TiAsCl in P3m1, No. 156, +1% biaxial strain in the (0001) plane, other dimensions held by PBE+D3(BJ) → calculated smallest direct gap 0.904 eV
CuNiF₄ in Cmmm, No. 65, +3% uniaxial strain along [100], other dimensions held by WC → net moment 0.33 μB per atom
GaB₄N₅ in R3m, No. 160, -1% biaxial strain in the (10-10) plane by r2SCAN → volume 6.8 Å³ per atom
Ca₂Ag₃Ga₃ in Pm, No. 6 by PET-OMat-S (machine-learned potential) → bulk modulus 50 GPa
Sr₂ScTaO₆ in Amm2, No. 38 by PBEsol (remark: doubtful) → mean electron mass 0.45 electron masses
CuGaSi2O6 in C2/c by MACE-MPA-0 (machine-learned potential) → energy of formation -2.31 eV per atom
TaW3S7Te in Cm by vdW-DF-cx → calculated band gap 0.00 eV
Hf₃Al₅ in Pmmm, No. 47 by MACE-MPA-0 (machine-learned potential) → bulk modulus 119 GPa
smithsonite (ZnCO₃), -3% biaxial strain in the (10-10) plane, other dimensions held by PBE → calculated band gap 3.73 eV
karrooite (MgTi₂O₅) in Cmcm, No. 63, +2% biaxial strain in the (001) plane, other dimensions held by PBE → energy relative to the unstrained cell 11.48 meV/atom, mean in-plane stress, positive in tension 7.667 GPa
Ru₂CTe in Pmn2₁, No. 31, +1.6% biaxial strain in the (001) plane, other dimensions held by PBE → mean distance to the nearest neighbour 2.170 Å, shortest distance from Te to its first shell of neighbours 2.680 Å, longest distance from Te to its first shell of neighbours 3.093 Å
In3GaTe2Se2 in F222 by MACE-MPA-0 (machine-learned potential) → lowest optical phonon at the zone centre (negative if imaginary) -53.70 cm⁻¹
Ga5PAs4 in I-4, -1.5% biaxial strain in the (001) plane by PET-OMat-S (machine-learned potential) → volume 22.8 Å³ per atom
TiTaSi₄ in C2/m, No. 12, +0.5% biaxial strain in the (001) plane by PBEsol → longest distance from Ti to its first shell of neighbours 2.848 Å, strain normal to the (001) plane -0.384 %
Li₂BiSbS₄ in Pmma, No. 51, at 0.5 GPa by PBE → lattice constant a 5.572 Å, lattice constant b 5.364 Å, lattice constant c 11.18 Å, density 4.700 g/cm³, mean distance to the nearest neighbour 2.682 Å, shortest distance from Bi to its first shell of neighbours 2.682 Å
6H-ZnSe in P63mc by HSE06+D3(BJ) → calculated smallest direct gap 2.545 eV [measured: ZnSe (F-43m): band gap 2.7 eV (p-type)]